DFT results

Task: estimate the harmonic transition-state theory on r2SCAN+rVV10//rev-vdW-DF2 result for the reaction Ru(EtCp)(dmpd)* + O* → Ru(EtCp)* + CH3C(CH2)CHC(CH3)CH2O* on Ru(0001) (dmpd: 2,4-dimethylpentadienyl) (remark: the same calculation in rev-vdW-DF2 missed its lab check on barriers; an adsorbed state has a lower form, perhaps behind a barrier; the path may rise further; a lower path, on which other bonds change too, may exist; only an estimate, as no saddle converged).
Answer: log10 of the forward rate constant in s⁻¹ (200 °C, per site at unit coverages) -2.4, log10 of the forward rate constant in s⁻¹ (300 °C, per site at unit coverages) 0.1 and log10 of the forward rate constant in s⁻¹ (400 °C, per site at unit coverages) 1.9

Q: What does harmonic transition-state theory on RPBE//rev-vdW-DF2 give for the reaction CH3NH2* → CH2NH2* + H* on Al/Rh-terminated RhAl(110)?
A: The log10 of the forward rate constant in s⁻¹ (200 °C) is 1.5, the log10 of the forward rate constant in s⁻¹ (300 °C) is 3.3, the log10 of the forward rate constant in s⁻¹ (400 °C) is 4.7, the log10 of the backward rate constant in s⁻¹ (300 °C, per site at unit coverages) is 6.3 and the log10 of the reaction probability per collision from the gas (300 °C) is -9.6.

Task: estimate the harmonic transition-state theory on RPBE//rev-vdW-DF2 result for SiH3Br* → SiH3* + Br* on the Si-terminated (10-11) surface of hexagonal MoSi2 (remark: the saddle is mainly another motion than the bond's breaking; further bonds break past the saddle; the reactant is unbound in this method, so this means little).
Answer: log10 of the forward rate constant in s⁻¹ (200 °C) 8.4, log10 of the forward rate constant in s⁻¹ (300 °C) 9.0 and log10 of the forward rate constant in s⁻¹ (400 °C) 9.4

Q: What does harmonic transition-state theory on RPBE//rev-vdW-DF2 give for the reaction CH2CCHCCH* → CHCCHCCH* + H* on Al-terminated RuAl(100)?
A: The log10 of the forward rate constant in s⁻¹ (200 °C) is 3.1, the log10 of the forward rate constant in s⁻¹ (300 °C) is 4.8, the log10 of the forward rate constant in s⁻¹ (400 °C) is 6.1, the log10 of the backward rate constant in s⁻¹ (300 °C, per site at unit coverages) is 4.5 and the log10 of the reaction probability per collision from the gas (300 °C) is -0.3.